{"formula": "ordered Pd2Ge0.75Si0.25", "sg": "Pmm2", "case": "P = 16 GPa", "xc": "DFT-r2SCAN", "density of states within about 0.4 eV of the Fermi energy [states/eV per atom]": 0.385}
{"formula": "Ta4WN4Cl4", "sg": "P3m1", "case": "P = 6 GPa", "xc": "DFT-PBEsol", "density of states within about 0.4 eV of the Fermi energy [states/eV per atom]": 0.471}
{"formula": "rock-salt HgO", "sg": "Fm-3m", "xc": "revPBE", "remark": "doubtful", "density of states within about 0.4 eV of the Fermi energy [states/eV per atom]": 0.170}
{"formula": "ordered ZrW0.5Mo0.5S4", "sg": "Pm", "case": "biaxially strained by +3% in the (001) plane, cell otherwise fixed", "xc": "DFT (LDA)", "density of states within about 0.4 eV of the Fermi energy [states/eV per atom]": 0.596}
{"formula": "LaAl3C3", "sg": "P6_3/mmc", "case": "-1.2% biaxial strain parallel to (0001)", "xc": "DFT-PBEsol", "density of states within about 0.4 eV of the Fermi energy [states/eV per atom]": 0.198, "energy relative to the unstrained structure [meV per atom]": 4.219, "average in-plane stress (tensile positive) [GPa]": -4.227}
{"formula": "Co4Pt2TiNiAl8", "sg": "Imm2", "case": "+2% biaxial strain parallel to (001)", "xc": "optB88-vdW", "density of states within about 0.4 eV of the Fermi energy [states/eV per atom]": 0.545}
{"formula": "MoReS4", "sg": "P-3m1", "case": "at 2 GPa", "xc": "LDA (VWN)", "density of states within about 0.4 eV of the Fermi energy [states/eV per atom]": 0.434}
{"formula": "CoNiO2", "sg": "P2/m", "case": "+2.4% biaxial strain in the (001) plane", "xc": "DFT (LDA)", "remark": "doubtful", "density of states within about 0.4 eV of the Fermi energy [states/eV per atom]": 1.023}
{"formula": "TiIr3O8", "sg": "P2/m", "case": "+3% uniaxial strain along [001], other dimensions held", "xc": "DFT (LDA)", "density of states within about 0.4 eV of the Fermi energy [states/eV per atom]": 0.412, "energy relative to the unstrained structure [meV per atom]": 9.125, "uniaxial tensile stress (negative in compression) [GPa]": 9.749}
{"formula": "ordered NiGe0.125Si0.875", "sg": "R3", "xc": "DFT-PBEsol", "density of states within about 0.4 eV of the Fermi energy [states/eV per atom]": 0.370}
{"formula": "TaSi5C6", "sg": "P3m1", "case": "-2.4% biaxial strain parallel to (11-20)", "xc": "LAK", "density of states within about 0.4 eV of the Fermi energy [states/eV per atom]": 0.138}
{"formula": "TaVO5", "sg": "Cmmm", "case": "in the TaNbO5 lattice", "xc": "DFT-PBE", "density of states within about 0.4 eV of the Fermi energy [states/eV per atom]": 0.214}
{"formula": "Ba3Au2", "sg": "R-3", "case": "+1% biaxial strain parallel to (0001)", "xc": "DFT (LDA)", "density of states within about 0.4 eV of the Fermi energy [states/eV per atom]": 0.840}
{"formula": "ordered In0.5Ga2.5NAs2", "sg": "Pm", "xc": "rSCAN", "density of states within about 0.4 eV of the Fermi energy [states/eV per atom]": 0.076}
{"formula": "Fe2PtPd", "sg": "P4/mmm", "case": "↑↓↑↓ spin stacking of (001) planes", "xc": "PW91", "density of states within about 0.4 eV of the Fermi energy [states/eV per atom]": 0.941, "maximum atom-resolved spin moment [Bohr magnetons]": 2.903}
{"formula": "CoCu4O5", "sg": "P3m1", "xc": "DFT (LDA)", "density of states within about 0.4 eV of the Fermi energy [states/eV per atom]": 1.033, "degree of spin polarisation around E_F [%]": -5.95, "maximum atom-resolved spin moment [Bohr magnetons]": 2.140}
{"formula": "ordered CoAs0.5Sb0.5", "sg": "Cm", "xc": "LAK", "density of states within about 0.4 eV of the Fermi energy [states/eV per atom]": 0.575}
{"formula": "Sb", "sg": "Cmce", "xc": "PBE+D3(BJ)", "density of states within about 0.4 eV of the Fermi energy [states/eV per atom]": 0.258, "highest Gamma-point phonon wavenumber of the calculated cell [cm-1]": 154.6}
{"formula": "NbSn3S7Se", "sg": "P3m1", "xc": "DFT-PBEsol", "density of states within about 0.4 eV of the Fermi energy [states/eV per atom]": 0.226}
{"formula": "PtNi3Si4", "sg": "P21", "case": "+4.5% uniaxial strain along [001], other dimensions held", "xc": "DFT-PBE", "density of states within about 0.4 eV of the Fermi energy [states/eV per atom]": 0.311, "uniaxial tensile stress (negative in compression) [GPa]": 8.865}
{"formula": "Ni2SnBi", "sg": "P-6m2", "xc": "TPSS", "density of states within about 0.4 eV of the Fermi energy [states/eV per atom]": 0.547}
{"formula": "SnSTe", "sg": "P-6m2", "xc": "r2SCAN+SOC", "density of states within about 0.4 eV of the Fermi energy [states/eV per atom]": 0.586}
{"formula": "TiMo2ReS8", "sg": "Pmm2", "xc": "PBE+D3(BJ)", "density of states within about 0.4 eV of the Fermi energy [states/eV per atom]": 0.442}
{"formula": "Hf2TaC3", "sg": "C2/m", "case": "ordering with C2/m symmetry, 44% of pairs unlike", "xc": "DFT (LDA)", "density of states within about 0.4 eV of the Fermi energy [states/eV per atom]": 0.230}